DFT results

Task: estimate the GLLB-SC result for Pb$_{3}$HfF$_{10}$ (Pmmm).
Answer: CBM effective mass 0.55 m₀

Task: estimate the PBE+U result for Ca$_{3}$Mn$_{2}$O$_{5}$ (Immm).
Answer: enthalpy of formation -2.60 eV atom⁻¹

Task: estimate the HSE06@PBE result for PbF2 (Fm-3m) (+2.4% biaxial strain in the (001) plane, other dimensions held).
Answer: calculated smallest direct gap 5.894 eV
Experiment gives unstrained PbF2 (cubic, Fm-3m) a band gap of 5.0 eV.

Q: What does SevenNet-l3i5 (machine-learned potential) give for ScGa$_{2}$AlO$_{6}$ (R3) (remark: without LO-TO splitting)?
A: The ω$_{max}$(Γ) is 661 cm-1.